First-principles data

[optB88-vdW//rev-vdW-DF2] reaction SiCl* → Cl* + Si* on Si-terminated MnP-type RhSi(011) (axes b < a < c) (remark: not checked against measurements): ΔE of reaction with adsorbates at infinite separation = -0.38 eV
[rev-vdW-DF2//r²SCAN+rVV10] amorphous SiO₂ (4.1 OH/nm²), etch step (*O)3SiF + HF(g) + H2O(g) → (*O)2SiF2 + *OH + H2O(g) (HF breaking the Si-O back bond, with H2O as the proton's relay), initial first coordination shell of one Si: F at 1.59 Å and O at 1.60, 1.62, 1.63 Å, in-plane cell area 1.45 nm² (remark: r2SCAN+rVV10 missed its lab check on barriers; a higher saddle may lie on the way; one patch of a glass that a learned potential made; one site of one small amorphous model; the reference surface relaxed to a lower form; the surface is metastable, as it has a lower form): forward activation barrier starting from the adsorbed reactant = 0.71 eV, transition-state energy relative to the separated reactants = -0.59 eV, reverse activation barrier relative to the adsorbed products = 0.97 eV
[r²SCAN+rVV10//rev-vdW-DF2] loss of a C atom from CCCC* to the Al/Ni-terminated NiAl(110) surface, leaving CCC* + C* (remark: the same calculation in rev-vdW-DF2 missed its lab check): forward barrier E_a,fwd, referenced to the adsorbed reactant = 1.48 eV
[PBEsol] non-crystalline Ir₂₀Si₈₀, melt-and-quench method (remark: not fully relaxed; a learned potential made the glass): shortest Ir–Ir nearest-neighbor distance = 2.77 Å, minimum Ir–Si interatomic distance = 2.29 Å, shortest Si–Si nearest-neighbor distance = 2.28 Å
[r²SCAN+rVV10] rearranged OH-terminated amorphous Al₂O₃ with 1.8 OH/nm² replaced by F, cell area 1.11 nm² (remark: one patch of a glass that a learned potential made): ⟨q_Bader⟩, added F, CN_Al = 1 = -0.88 e, r(F-Al), average bond length for added F atoms bonded to 1 Al = 1.680 Å
[HSE06 on r²SCAN geometries] a-InGaZnO (In:Ga:Zn = 3:1:1), O atom (bonded to 3 In; 3.66 Å from the defect) at interstitial H (charge -1; as H on metal; nearest metals In at 1.8 Å, In at 2.2 Å, Ga at 2.6 Å, In at 2.8 Å and In at 3.4 Å) (remark: such values missed their lab check; a learned potential made the glass; usually not the lowest form at this charge; includes a lasting rearrangement of the glass): ¹⁷O quadrupolar coupling constant C_Q = 4.69 MHz
[LDA] Ge-doped m-ZrO₂ (P21/c), 6.25 cat% Ge, 0% biaxial strain relative to the polar phase's (001) plane, lowest-energy orientation for this phase, one Zr₃₀Ge₂O₆₄ SQS cell (remark: not checked against measurements): mean static relative permittivity at constant strain = 19.8, strain-clamped static relative permittivity normal to the film, longest cell axis out of plane and unique twofold axis in plane = 16.4, average ion-clamped dielectric constant ε_∞ = 5.30, lowest principal low-frequency permittivity at constant strain, electronic plus ionic = 16.3, middle principal static relative permittivity at fixed strain = 21.1, largest principal low-frequency dielectric constant, clamped (fixed strain) = 22.0
[RPBE//r²SCAN+rVV10] HfF₄ in the amorphous phase, reaction Hf(acac)2* + 2 F* → Hf vacancy + HfF2(acac)2(g) at a top Hf atom (originally bonded to 6 F), cell area 1.39 nm² (remark: not checked against measurements; a state may be metastable; one site of one small amorphous model): energy cost of releasing the etch product from the surface into the gas phase = -0.21 eV
[r²SCAN+rVV10] epitaxial Ir strained to the in-plane lattice of Rh(110) (remark: this method missed its lab check on wetting; the slab's magnetism may be an artefact): layer 1 addition energy per atom, relative to the equilibrium bulk metal (negative: wets) = 0.35 eV, energy change per atom on transferring metal from its unstrained bulk to monolayer 2 = -0.08 eV, energy change per atom on transferring metal from its unstrained bulk to monolayer 3 = 0.09 eV, excess surface energy of the monolayer-covered substrate over the bare substrate, bulk-metal reference = 0.55 J/m2, monolayer binding energy per adatom, relative to atoms in vacuum, for the first ML (> 0 if bound) = 7.23 eV, subsurface burial energy of the first monolayer, per atom (negative if burial is favored) = -0.41 eV
[transition-state theory on HSE06-D3(BJ)//r²SCAN+rVV10] a-Si₃N₄ with 4.3 NH₂/nm² and 4.3 NH/nm², B2H6 adsorbed, supercell area of 1.16 nm² (remark: not checked against measurements; one patch of a glass that a learned potential made; the slab has a lower form): Arrhenius desorption activation energy of the intact molecule at 250 °C = 0.35 eV, log10 of the molecular desorption rate constant in s⁻¹ at 150 °C = 10.6, log10 of the molecular desorption rate constant in s⁻¹ at 250 °C = 11.4, log10 of the molecular desorption rate constant in s⁻¹ at 350 °C = 12.0, log10 of the molecular desorption rate constant in s⁻¹ at 450 °C = 12.3
[HSE06] silicon (Si), substitutional Zn atom paired with interstitial O, minimum-energy configuration at every charge state (remark: the pair may not be bound): Ω_rel for q = -2 with E_F at the valence-band maximum = 13.1 Å^3, relaxation volume at charge -2, Fermi level at the bottom of the conduction band = 18.8 Å^3, lowest (most negative or least positive) strain derivative of the formation energy among defect orientations, (001) biaxial tension, charge state -2, Fermi level at the valence band maximum = -104 meV/%, upper bound over defect orientations of the formation energy change per unit tensile biaxial strain in the (001) plane, charge -2, Fermi level at VBM = -94 meV/%, minimum ∂E_form/∂ε over orientations, uniaxial tension along [110] with lateral relaxation, charge state -2, Fermi level at E_v = -97 meV/%, strain coefficient of the formation energy (tension positive) for uniaxial loading along [110] with free lateral relaxation, most positive over orientations, charge -2, Fermi level at E_V = 0 meV/%
[PBE0-D3(BJ)/SMD//B3LYP-D4] hydrolytic cleavage of Si–H by liquid water in the Si(GeH₃)F₂–H cluster representing SiGe, microsolvated by 3 additional waters, in pure water, associative channel, not the lowest located (remark: this method missed its lab check; rough, as a constrained structure stands in for a saddle): maximum Gibbs energy rise from the reactants or any minimum to a later transition state at 25 °C = 61.3 kJ/mol
[r2SCAN] W_Cu substitution at the CSL Σ5 (310)[001] symmetric tilt boundary in θ CuAl₂, 1 solute atom per 0.91 nm² (remark: not checked against measurements; the solute relaxes over 1 Å off that site): solute binding energy at the most stable site relative to a substitutional site in bulk CuAl₂, negative if bound = -0.30 eV
[rev-vdW-DF2] the reaction C2H4* → CH2CH* + H* on Si-terminated Mo3Si(110): breaking C-H bond distance at the TS = 1.43 Å, TS imaginary mode frequency with a frozen slab (absolute value) = 752 cm⁻¹, Q_ads^TS (Bader, net) = -1.00 e, ZPVE correction to the forward barrier height = -0.13 eV
[DD-RSH-CAM] aluminum nitride (AlN), Ti replacing Al (remark: this method missed its lab check): most positive thermodynamically stable charge state = 1 e, lowest stable charge state = -1 e
[DD-PBE0 + transition-state theory with r²SCAN prefactors] an O vacancy in amorphous In-Zn oxide (In:Zn = 1:5), 150-atom sample no. 4 (remark: a learned potential made the glass; not checked against measurements; the highest saddle's energy is only estimated): log10 D (cm²/s) at 100 °C, q = +2 = -17.3, log10 D (cm²/s) at 200 °C, q = +2 = -13.8, log10 D (cm²/s) at 300 °C, q = +2 = -11.6, log10 D (cm²/s) at 400 °C, q = +2 = -10.0
[rev-vdW-DF2] Al(MeCp) adsorbed on Al/Sc-terminated Al3Sc(111) (remark: this method missed its lab check): binding energy to the surface (negative if bound) = -1.84 eV, formation energy with Al(s), CH₄(g) and H₂(g) as reference states = 5.38 eV
[r²SCAN+rVV10] stepped Si(001)-(2×1) with rebonded SB steps, H-terminated except at the reaction site, reaction BH3(g) → BH2* + H* (dissociative adsorption; BH2 goes to the Ge atom and H to the Si atom) at two neighbouring rebonded atoms at a step's foot (bare Si and bare Ge), surface supercell of 4.73 nm²: zero-point correction to ΔE_rxn, from the separated reactants to the product = 0.08 eV
[r²SCAN+rVV10//rev-vdW-DF2] H₂ adsorbed on the Mo/N-terminated (001) surface of β-Mo₂N (remark: the same calculation in rev-vdW-DF2 missed its lab check): binding energy to the surface (negative if bound) = -0.69 eV
[HSE06] aluminum arsenide (AlAs), O replacing As, minimum-energy configuration at every charge state (remark: not checked against measurements): ΔE^f (q = -1, E_F = E_v, hydrostatic, ΔV/V_0 = -1.5%) = -187 meV, ΔE^f (q = -1, E_F = E_v, hydrostatic, ΔV/V_0 = +1.5%) = 176 meV, formation energy relative to the unstrained crystal at -2% biaxial strain in the (001) plane, most stable orientation, defect charge -1, Fermi energy at the valence band edge = -592 meV, formation energy relative to the unstrained crystal at +2% biaxial strain in the (001) plane, most stable orientation, defect charge -1, Fermi energy at the valence band edge = 3 meV, change in defect formation energy at -1% strain under uniaxial stress along [110] for charge state -1, most favorable orientation, Fermi level at the VBM = -185 meV, change in defect formation energy at +1% strain under uniaxial stress along [110] for charge state -1, most favorable orientation, Fermi level at the VBM = -48 meV
[HSE06 ΔSCF on r²SCAN+rVV10 geometries] clean monoclinic ZrO₂(1̄11) surface, surface O atom (bonded to 2 Zr, and to Si of the adsorbate; 0.1 Å above the adsorbate-free surface's top heavy atom) beside reacted SiHMe3 (split into C3H9Si (on O) and H (on Zr)), surface coverage 0.75 nm⁻² (remark: its lab check passed, but had no case like this; other products may be lower): O 1s BE (vs. E_vac of the adsorbate-free surface, one-point calibration to experiment) = 536.07 eV, O 1s CLS relative to the substrate component = 0.90 eV
[RPBE ΔSCF on r²SCAN+rVV10 geometries] bare W(110), Cl atom (bonded to 3 W of the surface; one of 2 alike) of reacted TiCl4 (split into Cl2Ti (on W) and 2 × Cl (on W)), coverage 0.88 per nm² (remark: its lab check passed, but had no case like this; other products may be lower): binding energy E_b of the chlorine 2p3/2 level with respect to the Fermi energy after calibration to one experimental line = 199.64 eV
[r²SCAN+rVV10] isolated F adatom on Ag(111): shortest distance to an Ag atom at the most stable adsorption site = 2.30 Å, height h at the preferred adsorption site, above the top atom of the clean surface = 1.50 Å, Bader charge in the most favourable adsorption site = -0.72 e, absolute Hirshfeld spin moment of the adatom at its most stable site = 0.00 μ_B, ΔE(hcp − fcc) = 0.028 eV
[B2GP-PLYP-D3(BJ)//ωB97X-D3(BJ)] the gas-phase ion-pair formation e⁻ + MoO2Cl(OiPr) → MoO2(OiPr)⁺ + Cl⁻ + e⁻ (remark: not checked against measurements): 0 K thermochemical threshold energy = 9.04 eV
[RPBE//rev-vdW-DF2] SiH₃N(C(CH₃)(NCH₃))(CH₃)* → Me-amd* + SiH₃* on the Cu(111) surface, Me-amd: N,N'-dimethylacetamidinate (remark: it probably has a faster way to split): TS energy vs. gas-phase reactant = 1.29 eV
[HSE06 on r²SCAN+rVV10 geometries] vacancy-compensated layered hexagonal Al₀.₇₅Sc₀.₂₅N (buckling fixed at zero, 12.5 cation% Zn, 4.17% of N sites vacant), zero external stress, random alloy modelled by one Al₃₀Sc₁₂Zn₆N₄₆ SQS (remark: not checked against measurements): ΔE vs. wurtzite (B4) = 80.6 meV per formula unit
[r2SCAN] non-crystalline Ga₂O₃, O atom (neighbours Ga at 1.85 Å (which has 4 O), Ga at 1.88 Å (4 O), Ga at 1.92 Å (4 O); 3.63 Å from the defect) at an O vacancy holding one H (charge 0; as H on metal; the missing O was bonded to 3 Ga; nearest metals Ga at 1.7 Å, Ga at 1.9 Å, Ga at 2.1 Å, Ga at 2.8 Å and Ga at 3.1 Å) (remark: not checked against measurements; a learned potential made the glass; this form is never the stable one in HSE06): ¹⁷O isotropic hyperfine coupling constant = -116 MHz, smallest-magnitude principal value of the ¹⁷O hyperfine tensor = -105 MHz, ¹⁷O hyperfine principal value (intermediate in magnitude) = -106 MHz, largest-magnitude principal value of the ¹⁷O hyperfine tensor = -138 MHz
[LAK on r²SCAN geometries] a-InGaZnO (In:Ga:Zn = 1:3:6), O atom (neighbours Ga at 1.89 Å (which has 4 O), Ga at 1.97 Å (3 O), Zn at 2.15 Å (5 O), Zn at 2.18 Å (4 O); 2.55 Å from the defect) at an O vacancy holding one H (charge -1; as H on metal; the missing O was bonded to 2 Ga and 1 Zn; nearest metals Ga at 1.8 Å, Zn at 2.0 Å, Ga at 2.4 Å, Zn at 2.5 Å and Zn at 3.1 Å) (remark: such values missed their lab check; a learned potential made the glass; it may ionize in a larger cell; metals trap two of the electrons, and in HSE06 such forms are almost never as stable as charge +1): ¹⁷O quadrupolar coupling constant C_Q = -0.95 MHz, η (EFG) = 0.47
[r²SCAN+rVV10] a free-standing (011) film of 8 cation layers cut from monoclinic (P21/c) Hf0.5Zr0.5O2, Hf and Zr in alternate planes, with 4 H2O taken up on each face per 38 Å² cell (remark: not checked against measurements; some molecules are loosely bound and turn easily; sensitive to the arrangement of H): abs. face-to-face vacuum-level offset = 0.05 eV, change in ionization potential relative to the bare film (from the bulk VBM, averaged over both surfaces) = -1.03 eV
[r²SCAN+rVV10] H₂S on the bare (110) surface of rutile SnO₂, coverage 0.78 per nm², reacted: split into SH (on Sn) and H (on O), 1 S-H bond opened: QTAIM net charge on the adsorbate's original atoms = 0.18 e, E_vac(after adsorption) − E_vac(before adsorption) = -0.20 eV
[PBEsol on r²SCAN geometries] hexagonal Ti₂AlN [#194], Cu diffusion by exchange with a vacancy, on the Al sublattice, in a pair with one Al vacancy (remark: not checked against measurements): solute–vacancy binding energy (positive = attractive) = -0.07 eV
[PBE0-D3(BJ)//ωB97X-D3(BJ)] gas-phase dissociative ionization e⁻ + Co(EtCp) → Co⁺ + EtCp + 2 e⁻ (remark: not checked against measurements): 0 K thermochemical threshold energy = 10.31 eV